Simulation summary

Compound; Symmetry; System; Method; Remark; Mean density of states in a window of roughly ±0.2 eV centred on E_F [states/eV per atom]
Ag2CuAl2; Immm, #71; (001)-oriented surface, 6.8-Å-thick slab; PW91; doubtful; 0.558